Sr3Bi8CdO24 in P-31m was studied in r2SCAN+rVV10, where its net spin moment equals 0.00 Bohr magnetons per atom.